Calculated properties

At the HSE06 + one-dimensional multiphonon theory level, a substitutional nitrogen impurity at the oxygen site in monoclinic ZrO2 [P21/c, #14] (O site surrounded by 3 Zr atoms averaging 2.09 Å away, m_tot(q = +2) = 1 μB, m_tot(q = +1) = 0 μB, q = +2 not in its ground-state configuration) (remark: one charge is never the lowest (negative U); the host also self-traps holes; such values missed their lab check badly, and real capture can be far faster) shows a σp (direct multiphonon, 300 K, q = +1) of 9.6e-18 cm², a σp (direct multiphonon, 150 K, q = +1) of 1.5e-18 cm², a σp (direct multiphonon, 450 K, q = +1) of 2.3e-17 cm², a hole trapping coefficient at room temperature via direct multiphonon emission, trap charge state +1 prior to capture of 6.1e-11 cm³/s and a thermal activation energy of σp near 300 K, hole capture by the defect in charge state +1 of 0.06 eV. At the HSE06 level, a substitutional lanthanum impurity at the carbon site in 4H-SiC [P63mc, #186] (4H polytype, off-center La_C(h), charge state +2, 1 unpaired electron) (remark: from a small supercell, whose images affect the defect strongly) shows an on-site force constant of La along the softest direction of 14.5 eV/Å², an intermediate principal on-site spring constant k_mid of lanthanum of 16.0 eV/Å² and an on-site force constant of La along the stiffest direction of 18.7 eV/Å². According to harmonic transition-state theory on RPBE//rev-vdW-DF2, the reaction Si3H8* + Cl* → SiH3SiH2SiH2* + HCl* on Si-terminated tetragonal MoSi2(112) precovered with 8.1 Cl per nm² (supercell area of 1.24 nm²) (remark: the surface itself rearranges; the layer has a lower arrangement that the search missed; the barrier may be too high, as the path starts above the reactants' lowest state; the layer rearranges into a higher form than its reference, and a lower one may exist; may include a further rebuilding of the surface) has a log10 of the forward rate coefficient in s⁻¹ per surface site at 200 °C, for unit coverages of the reactants of -14.7, a log10 of the forward rate coefficient in s⁻¹ per surface site at 300 °C, for unit coverages of the reactants of -9.9 and a log10 of the forward rate coefficient in s⁻¹ per surface site at 400 °C, for unit coverages of the reactants of -6.6. At the HSE06 level, a substitutional silver impurity at the hafnium site in ordered Hf0.5Zr0.5O2 [P21, #4] (ordered structure, atoms exchanged with the bulk elements) (remark: a hybrid suits this metal reservoir poorly; not checked against measurements) shows a defect formation enthalpy with the Fermi energy at midgap of 10.86 eV, a defect charge state q (EF at midgap) of -3 e, a formation energy in the +1 charge state with the Fermi level at the valence band maximum of 13.14 eV, a formation energy in the 0 charge state with the Fermi level at the valence band maximum of 13.74 eV, a formation energy in the -1 charge state with the Fermi level at the valence band maximum of 14.84 eV and a formation energy in the -2 charge state with the Fermi level at the valence band maximum of 16.61 eV. According to PBEsol on r2SCAN geometries, Ti migration by the vacancy mechanism in TiSi2 [Cmcm] (self-diffusion, axes a < c < b, rich limits set by the pure elements or spontaneous vacancies, ignoring other compounds) (remark: the same calculation in r2SCAN missed its lab check; an upper bound; diffusion in real samples may be far faster) has a diffusion activation energy at the equilibrium vacancy concentration under Ti-rich conditions of 8.67 eV and a diffusion activation energy at the equilibrium vacancy concentration under Si-rich conditions of 6.65 eV. At the r2SCAN molecular dynamics level, one impact of a neutral 50 eV Ar atom on two-dimensional MoS2 monolayer (impact at 75° to the surface normal on a slab at 0 K, incoming line at perpendicular distances of 1.74 and 1.81 Å from two uppermost S atoms, depth positive below the highest host atom and negative above) (remark: one trajectory, not a mean) shows a projectile kinetic energy at 26 fs of 49.53 eV, a projectile kinetic energy at 30.2 fs of 49.45 eV, a projectile kinetic energy at 44.6 fs of 45.45 eV, a projectile kinetic energy at 51.6 fs of 46.42 eV, a projectile kinetic energy at 77.8 fs of 44.92 eV and a projectile kinetic energy at 99.6 fs of 46.53 eV. According to ωB97M-V/SMD//B3LYP-D4 with 12 explicit outer waters, [WO3(C2H4O2)(H2O)]²⁻(aq) (octahedral, singlet, ligand bound by 2 alcohol O; ligand, in any protonation state: ethylene glycol) has a summed IAO partial charge of the outer waters of -0.53 e. According to r2SCAN ΔSCF on r2SCAN+rVV10 geometries, a Si atom (bonded to 2 H and 2 N, and to Si of the surface) of intact adsorbed SiH2(NEt2)2 on bare Si(100), with buckled dimers (p(2×2)) (coverage 0.42 per nm²) (remark: its lab check passed, but had no case like this; partly dissociated, with a bond stretched by over 18%; at best metastable, as a reacted form is lower) has a BE(Si 2p3/2) relative to E_vac of the surface prior to adsorption (single-line experimental calibration) of 105.39 eV, a XPS chemical shift of Si 2p3/2 from the substrate component of 1.15 eV, an initial-state contribution to the Si 2p3/2 core-level shift relative to the substrate peak of 0.65 eV and a final-state (screening) contribution to the Si 2p3/2 binding energy shift from the substrate line of 0.50 eV.